Simulation summary

When Cs3PrNd2Te6 (C2/m) is calculated with r2SCAN+rVV10, the average electron effective mass is 0.47 m₀.
When C10H20N4O3 (P-1) is calculated with r2SCAN+rVV10, the average electron effective mass is 1.30 m₀.
We ran r²SCAN on AuLaO2 (R-3m) and found that its average electron effective mass is 0.48 m₀.
We ran r²SCAN on NaPuO5P (C2/c) and found that its average electron effective mass is 5.00 m₀.
We ran r²SCAN on SnBa3O4 (Pmn21) and found that its average electron effective mass is 1.20 m₀.
We ran r²SCAN on Sr3LuIrO6 (R-3c) and found that its average electron effective mass is 0.76 m₀.
When MoGaSr2O6 (P21/c) is calculated with r2SCAN+U, the average electron effective mass is 1.70 m₀.
When InTl2LiCl6 (Fm-3m) is calculated with r2SCAN+rVV10, the average electron effective mass is 0.56 m₀.
We ran r²SCAN on K2TlGaF6 (R-3) and found that its average electron effective mass is 1.20 m₀.
When Ga2CuSe3Cl (Cm) is calculated with r2SCAN+rVV10, the average electron effective mass is 0.22 m₀.
When SnCaGeO5 (C2/c) is calculated with r²SCAN, the average electron effective mass is 0.37 m₀.
We ran r2SCAN+rVV10 on KRb3Cs2Br6 (C2/m) and found that its average electron effective mass is 0.39 m₀.